Calculated properties

Au₂PtZn₄ [R3̄m] by GGA-PBEsol -> resistivity ρ at 300 K 9.7 μΩ-cm